r2SCAN+rVV10 gives monoclinic KBiO<sub>2</sub> (C2/c) an E<sub>form</sub> of -1.5 eV atom⁻¹. r2SCAN, from the Fermi surface predicts that CaRh2P2 (I4/mmm) has an average plasma frequency of 2.98 eV.